Q: What does HISS give for an O vacancy near the interface of amorphous SiO2 on amorphous InGaZnO4 (5.4 Å into the amorphous InGaZnO4 from interface 1, at a site bonded to 2 Ga + 1 In + 1 Zn) (remark: one site in one model; shallow levels aren't counted; a lower structure may be missing)?
A: The lowest-formation-energy charge state across the whole amorphous InGaZnO₄ band gap is 2 e.